Calculated properties

When the recoil ejection of GeF from the surface of F/Ge(100) at a coverage of 4.7 nm⁻² (substrate initially bare with p(2×2) buckled dimers) (whole GeF group kicked along the outward surface normal, 3 Ge–Ge bonds to the surface, group's Ge atom 1.64 Å below the topmost atom, 1.28 nm² cell, 0 K) is calculated with DFT (r2SCAN) (remark: Bader's method divides the host's own bonds unreliably), the Bader charge of the kicked Ge (before the kick) is 0.65 e and the mean Bader charge of the Ge bonded to it (before the kick) is 0.20 e.

When the ZrN/Al0.75Y0.25N/ZrN stack in short circuit ((0001)-oriented wurtzite film, Zr-terminated (111) electrodes) (8-cation-plane alloy slab with ordered zigzag chains of the minor cation, ZrN in the NaCl structure epitaxially strained to the slab, atomically abrupt contacts, no domain walls) is calculated with r2SCAN+rVV10 (remark: not checked against measurements), the lower principal strain of the electrode to fit the film (positive if tensile) is -0.6 % and the higher principal strain of the electrode to fit the film (positive if tensile) is 3.3 %.

When atomic H adsorbed on Ni/Si-terminated NiSi(111) precovered with 6.0 I per nm² (1.16 nm² cell) is calculated with r2SCAN+rVV10//rev-vdW-DF2 (remark: the same calculation in rev-vdW-DF2 missed its lab check on clean surfaces), the formation energy (against H2(g)) is -0.27 eV and the change in adsorption energy from the clean surface (positive if weaker) is 0.47 eV.

We ran transition-state theory with Eckart tunneling on PW6B95-D3(BJ)//ωB97X-D3(BJ) on the conversion of gaseous Nb((CH3)3CN)(N(CH3)2)3 and N2H4 into gaseous Nb((CH3)3CNH)(N(CH3)2)3(NH2NH) via addition (remark: not checked against measurements; may be far slower at low pressure) and found that its log10 of the rate constant in cm³ molecule⁻¹ s⁻¹ (100 °C, high-pressure limit) is -25.2, its log10 of the rate constant in cm³ molecule⁻¹ s⁻¹ (200 °C, high-pressure limit) is -23.1, its log10 of the rate constant in cm³ molecule⁻¹ s⁻¹ (300 °C, high-pressure limit) is -21.6 and its log10 of the rate constant in cm³ molecule⁻¹ s⁻¹ (400 °C, high-pressure limit) is -20.6.

When amorphous indium gallium zinc oxide (In:Ga:Zn = 1:2:1 in atomic ratio) with interstitial hydrogen (171-atom supercell, sample 6) is calculated with r2SCAN + transition-state theory (remark: a learned potential made the glass; not checked against measurements), the ratio of the proton's diffusivity to the deuteron's (at 100 °C) is 1.5, the ratio of the proton's diffusivity to the deuteron's (at 200 °C) is 1.5, the ratio of the proton's diffusivity to the deuteron's (at 300 °C) is 1.5 and the ratio of the proton's diffusivity to the deuteron's (at 400 °C) is 1.5.

We ran DFT (r2SCAN) on Sb-substituted CdTe (F-43m, 6.25% Sb occupancy on the Te site, 9.0×10²⁰ cm⁻³) (neutral dopant repeated periodically, cell clamped at the dopant-free r2SCAN+rVV10 lattice, SO coupling ignored) (remark: not checked against measurements) and found that its dopant scattering potential for holes (rms matrix element times cell volume, between states 0.68 Å⁻¹ apart and 0.19 eV from the band edge) is 170 eV Å³.

When an In atom (neighbours O at 2.15, 2.18, 2.20 and 2.21 Å; H at 1.74 Å; nearest metal Zn at 3.00 Å; 1.74 Å from the defect) at an O vacancy holding two H (charge 0; as two H on metals; the missing O was bonded to 4 In; nearest metals In at 2.2 Å, In at 2.3 Å, In at 2.4 Å, In at 2.8 Å and Zn at 3.0 Å) in In-Ga-Zn oxide (amorphous, 2:1:3 metal atomic ratio) is calculated with LAK on r2SCAN geometries (remark: such values missed their lab check, which had only other elements; a learned potential made the glass), the quadrupole coupling C_Q of ¹¹⁵In is -283 MHz and the field-gradient asymmetry η is 0.81.

When an isolated slab with 6 metal-atom layers built from bulk ferroelectric Pca21 ZrO2 in the (001) orientation (polar along c, 1×2 in-plane supercell, 2 ion pairs adsorbed (OH⁻ on the positive side, H⁺ on the negative side), 2 substitutional samarium on zirconium sites and 1 oxygen vacancy per 53 Å² supercell, dopants in the cation plane nearest the positive polar surface) is calculated with r2SCAN+rVV10 (remark: not checked against measurements; includes a lasting rearrangement of the host), the mean effective coordination number of Sm is 6.1, the mean bond length of Sm is 2.375 Å, the mean Bader charge of Sm is 2.17 e, the shortest distance from Sm to Sm is 3.62 Å, the shortest distance from Sm to O vacancy is 2.40 Å and the mean change in the bond vectors far from the dopants is 0.02 Å.

We ran transition-state theory with Eckart tunneling on PBE0-D3(BJ)//ωB97X-D3(BJ) on the gas-phase ligand exchange Ru(acac)3 + BH3 → RuH(acac)2 + BH2OC(CH3)(CHC(CH3)(O)) (acac: acetylacetonate) (remark: not checked against measurements; overstated, as the saddle lies below the reactants) and found that its log10 of the rate constant in cm³ molecule⁻¹ s⁻¹ (100 °C, high-pressure limit) is -10.8, its log10 of the rate constant in cm³ molecule⁻¹ s⁻¹ (200 °C, high-pressure limit) is -11.5, its log10 of the rate constant in cm³ molecule⁻¹ s⁻¹ (300 °C, high-pressure limit) is -12.0 and its log10 of the rate constant in cm³ molecule⁻¹ s⁻¹ (400 °C, high-pressure limit) is -12.3.

We ran r2SCAN+rVV10 on r2SCAN geometries on cleavage along a (100) plane doped with P at Cu sites in Cu in #225 (P coverage 3.92 atoms nm⁻² or 1 per 4 primitive 1×1 cells, no net cell charge, cleavage through a 1.79 Å interlayer gap) (remark: the same calculation in r2SCAN missed its lab check) and found that its change in the relaxed work of separation per P atom (its segregation energy from the crystal to the new surface, negative if it embrittles) is -0.89 eV and its relative change in the relaxed work of separation (from the pure crystal's) is -13.7 %.

We ran hybrid DFT (HSE06) on the H–Sc complex (H_i–Sc_Zr) in m-ZrO2 (charge +1, spin 1/2, about C1 symmetry, nucleus: O with 3 Zr at 2.06 to 2.15 Å, 2.74 Å from the atom with the most spin) (remark: a lower, rearranged state exists) and found that its isotropic ¹⁷O hyperfine coupling a is -5.04 MHz, its axial ¹⁷O hyperfine coupling b (A∥ = a + 2b) is -6.60 MHz, its quadrupole coupling eQVzz/h of ¹⁷O is 0.69 MHz, its field-gradient asymmetry η is 0.89, its net spin on the atom (in its Voronoi cell) is 0.036 electrons and its net s spin on the atom (in its PAW sphere) is 0.001 electrons.

When the H–S complex (H_i–S_P) in InP (ground-state structure at each charge state q) is calculated with DD-r2SCAN (remark: the pair may not be bound), the lowest principal value of the elastic dipole (positive if it expands the crystal) (charge +2, Fermi level at the valence band top) is 6.7 eV, the middle principal value of the elastic dipole (positive if it expands the crystal) (charge +2, Fermi level at the valence band top) is 7.1 eV and the highest principal value of the elastic dipole (positive if it expands the crystal) (charge +2, Fermi level at the valence band top) is 9.9 eV.

We ran PBEsol ΔSCF on r2SCAN+rVV10 geometries on a surface Si atom (bonded to H, Si and Ge, and to Cl of the adsorbate; 0.1 Å below the adsorbate-free surface's top heavy atom) beside reacted GaCl3 (inserted into a surface Ge-Si bond) on Si0.5Ge0.5(100)-(2×1), with one H on each dimer atom (coverage 0.82 per nm²) (remark: its lab check passed, but had no case like this; one random arrangement of the alloy; other products may be lower) and found that its core-level Si 2p3/2 binding energy (from the vacuum level of the adsorbate-free surface, calibrated to one measured line) is 105.16 eV and its core-level Si 2p3/2 binding-energy shift (relative to the substrate's own line) is 1.08 eV.

When an O atom (bonded to 2 In and 2 Ga; 3.68 Å from the defect) at an O vacancy with one H 3.5 Å away (charge -1; as H on metal; the missing O was bonded to 3 In and 1 Zn; the metals nearest to the vacant site are In at 1.9 Å, In at 2.2 Å, In at 2.2 Å, In at 2.4 Å and Zn at 2.9 Å) in amorphous In-Ga-Zn oxide (In:Ga:Zn = 4:2:3) is calculated with DFT (r2SCAN) (remark: not checked against measurements; a learned potential made the glass; it may ionize in a larger cell; metals trap two of the electrons, and in HSE06 such forms are almost never as stable as charge +1; without the cell's charged background, about 0.2 eV higher per unit of positive charge; with the core hole its sign may differ), the initial-state O 1s binding-energy shift (relative to its element's mean in the defect-free film) is 0.26 eV and the initial-state O 1s binding-energy shift (relative to the same atom without the defect) is 0.07 eV.

We ran DFT (r2SCAN) on an O atom (bonded to 4 In and 1 Zn; 3.97 Å from the defect) at interstitial H (charge +1; as a hydroxyl; nearest metals In at 2.6 Å, In at 2.6 Å, In at 2.6 Å, In at 2.8 Å and Zn at 2.8 Å) in amorphous In-Zn oxide (In:Zn = 5:1) (remark: such values missed their lab check; a learned potential made the glass; includes a lasting rearrangement of the glass) and found that its quadrupole coupling C_Q of ¹⁷O is 1.45 MHz and its field-gradient asymmetry η is 0.81.

When an O atom (bonded to 1 Ga and 3 Zn; 2.80 Å from the defect) at an O vacancy holding one H (charge -1; as H on metal; the missing O was bonded to 1 Ga and 2 Zn; nearest metals Ga at 1.8 Å, Zn at 1.9 Å, Zn at 2.5 Å, Ga at 2.9 Å and Zn at 3.4 Å) in In-Ga-Zn oxide (amorphous, 1:3:6 metal atomic ratio) is calculated with DFT (r2SCAN) (remark: not checked against measurements; a learned potential made the glass; it may ionize in a larger cell; metals trap two of the electrons, and in HSE06 such forms are almost never as stable as charge +1; without the cell's charged background, about 0.2 eV higher per unit of positive charge; with the core hole its sign may differ), the initial-state O 1s binding-energy shift (relative to its element's mean in the defect-free film) is -0.14 eV and the initial-state O 1s binding-energy shift (relative to the same atom without the defect) is 0.14 eV.

When an In atom (bonded to 5 O; 3.88 Å from the defect) at an O vacancy holding one H (charge +1; as H on metal; the missing O was bonded to 3 In and 1 Zn; nearest metals In at 2.2 Å, In at 2.3 Å, Zn at 2.5 Å, In at 2.6 Å and Ga at 3.3 Å) in amorphous In-Ga-Zn oxide (In:Ga:Zn = 4:1:1) is calculated with DFT (r2SCAN) (remark: such values missed their lab check, which had only other elements; a learned potential made the glass), the quadrupole coupling C_Q of ¹¹⁵In is -169 MHz and the field-gradient asymmetry η is 0.89.

When SiH2F2(ads) → SiH2F(ads) + F(ads) on the Rh(100) surface is calculated with r2SCAN+rVV10//rev-vdW-DF2 (remark: the same calculation in rev-vdW-DF2 missed its lab check; the path may rise further; it probably has a faster way to split; only an estimate, as no saddle converged; a reactant or product has no intact minimum; further bonds break past the saddle), the energy of the transition state relative to the gas-phase reactant is -0.35 eV.

We ran r2SCAN+rVV10 on substitutional C on an outer-layer N site of a free-standing WSi2N4 monolayer (remark: a shallow level, mostly set by the cell's size; depends on the cell's size; such values missed their lab check) and found that its transition level above valence band (0/-1) is 0.39 eV, its transition level below conduction band (0/-1) is 1.85 eV and its transition level relative to the vacuum level (0/-1) is -4.83 eV.

When a knocked-on arsenic atom in AlAs in #216 (one simulation of a primary knock-on atom with 4 bonds to aluminum, 0 K cell of 144 atoms, launched with 11.9 eV roughly 3° off [-1-1-1] and 3° from head-on toward a bonded neighbor, launch line passing 0.1 Å from the aluminum atom 2.5 Å ahead) is calculated with PBEsol on r2SCAN geometries (remark: not checked against measurements), the potential energy over the perfect crystal's (at the trajectory's highest frame) is 8.02 eV.

We ran DLPNO-CCSD(T)/CBS//B3LYP-D4 plus ωB97M-V/SMD solvation on OH⁻-induced splitting of GeH2(SiH3)-SiH3 (SiGe model cluster) at its Ge–Si bond under aqueous conditions (2 more waters included explicitly, 1 mol dm⁻³ etchant, proceeds directly with no adduct) (remark: this method missed its lab check) and found that its Gibbs energy of the reactant complex relative to the separated reactants (25 °C) is 29.3 kJ/mol, its Gibbs energy of the first transition state relative to the separated reactants (Ge-O forms and Ge-Si breaks, 25 °C) is 113.6 kJ/mol, its Gibbs energy of the intermediate relative to the separated reactants (with the bond broken and a new group on the center, 25 °C) is 101.9 kJ/mol, its Gibbs energy of the second transition state relative to the separated reactants (H transfer, 25 °C) is 109.3 kJ/mol and its Gibbs energy of the product complex relative to the separated reactants (25 °C) is 29.4 kJ/mol.

We ran DFT (r2SCAN) on an O atom (bonded to 1 In and 3 Zn; 3.14 Å from the defect) at an O vacancy holding one H (charge -1; as H on metal; the missing O was bonded to 1 In and 2 Zn; nearest metals Zn at 1.8 Å, In at 1.9 Å, Zn at 1.9 Å, In at 3.1 Å and Ga at 3.5 Å) in In-Ga-Zn oxide (amorphous, 3:1:2 metal atomic ratio) (remark: not checked against measurements; a learned potential made the glass; it may ionize in a larger cell; metals trap two of the electrons, and in HSE06 such forms are almost never as stable as charge +1; without the cell's charged background, about 0.2 eV higher per unit of positive charge; with the core hole its sign may differ) and found that its initial-state O 1s binding-energy shift (relative to its element's mean in the defect-free film) is -0.47 eV and its initial-state O 1s binding-energy shift (relative to the same atom without the defect) is 0.06 eV.

When the first transition state in aqueous cleavage of the Si-N bond of SiH(OH)2-NHSiH3 (cluster model of silicon nitride) by HF with H3PO4 (3 further explicit waters, etchant at 1 mol/L, its parts already together, associative path; at this point: Si-F forms and 2 H transfers) is calculated with B3LYP-D4/C-PCM, the Si-N distance (bond to the leaving group) is 1.886 Å, the magnitude of the imaginary frequency is 193 cm-1, the Si-F distance (forming bond) is 2.278 Å and the angle between the forming bond and the bond to the leaving group is 174 degrees.

When Ag at the Mg position (Ag_Mg) in MgO (charge 0, spin 1/2, about D4h symmetry, nucleus: Mg with 6 O at 2.08 to 2.10 Å, 4.22 Å from the atom with the most spin, mean of 2 alike) is calculated with hybrid DFT (HSE06), the quadrupole coupling eQVzz/h of ²⁵Mg is 0.74 MHz, the net spin on the atom (in its Voronoi cell) is 0.008 electrons, the net s spin on the atom (in its PAW sphere) is 0.001 electrons, the net p spin on the atom (in its PAW sphere) is 0.002 electrons and the net d spin on the atom (in its PAW sphere) is 0.001 electrons.

When Mn at an interstitial site (Mn_i) in ordered In0.5Al0.5P in #115 is calculated with r2SCAN with HSE06 band edges (remark: a lower state may be missing; such peaks were too low in GaN), the emission peak if radiative (hole capture at charge +1) is 1.29 eV.

We ran DFT (PBEsol) on an open-type step running in the [11-2] direction on the (111) facet with titanium termination of TiN in #225 ((243) vicinal, terrace width 8.9 Å, one-layer-high step, no reconstruction, 2nd most stable edge termination in PBEsol at μ midway between the elemental limits, lowest-CN atom Ti (CN = 2), stoichiometric, 5-coordinated N (cutoff 2.53 Å)) and found that its outward displacement from the bulk site (normal to the vicinal surface) is 0.05 Å and its mean change in its bond lengths from the bulk is -2.1 %.

We ran DFT (PBEsol) on the band of the C-H stretch of CH3 bonded to two Mo and Pt (the 2nd highest in wavenumber of 3 such; one mode per cell) at the reacting site after the step Pt(MeCp)Me3 → Pt(MeCp)Me2* + Me* on bare Mo(110) (1.1 nm² cell) (remark: other bonds also changed, which the equation doesn't show; the product may have lower forms) and found that its mean length of the stretching bonds is 1.129 Å.

When Mo at the Al position (Mo_Al) in Al2Pt in #225 (Δμi ≤ 0 and vacancy E_f ≥ 0 as the only bounds on the rich limits, no limits from other compounds) is calculated with RPBE on r2SCAN geometries (remark: not checked against measurements), the solution energy (Pt-rich, Mo from bulk Mo) is 0.94 eV and the solution energy (Al-rich, Mo from bulk Mo) is 2.26 eV.

When the reaction Sc(MeCp)* → Sc* + (MeCp)* on Sc/Si-terminated ScSi(010) (axes c < a < b) is calculated with optB88-vdW//rev-vdW-DF2 (remark: this method puts whole depositions too far uphill), the reaction energy (each species adsorbed separately) is 0.63 eV.

We ran DFT (r2SCAN) on interstitial O in non-crystalline In-Ga oxide of metal ratio In:Ga = 1:1 (where at net charge 0 the defect is a peroxide dumbbell, its two O ends bound to In at 2.26/2.31/2.41 Å and 2.16/2.30 Å respectively) (remark: a learned potential made the glass; not checked against measurements, and a related check on crystals missed; the RPA puts such levels lower in energy; one site in one model) and found that its transition level below conduction band (0/-2) is 0.99 eV.

We ran LDA on r2SCAN+rVV10 geometries on a free-standing (110) film of 8 cation layers cut from cubic (fluorite, Fm-3m) CeO2 (with 2 H2O taken up on each face per 42 Å² cell) (remark: not checked against measurements; sensitive to the arrangement of H) and found that its magnitude of the difference between its faces' vacuum levels is 0.02 eV.

When the aqueous cleavage of the Si-O bond of Si(OH)-O at a corner of the cube Si8O12, whose other corners bear H (a cluster model of SiO2) by HF (microsolvated by 3 extra waters, 1 mol/L etchant, associative route) is calculated with r2SCAN-D4/SMD//B3LYP-D4 (remark: this method missed its lab check; the change with temperature is unreliable), the log10 of the Eyring rate per bond in s⁻¹ (80 °C, 1 mol/L of etchant) is 3.2.